Compound, System, Theory, Remark, Energy change on moving the solute from a substitutional site in bulk Ru to the most stable segregation site [eV]
In at the (11-21)[1-100] symmetric tilt grain boundary in hcp Ru, one solute atom per 0.84 nm², GGA-PBEsol, the same calculation in r2SCAN missed its lab check, -0.56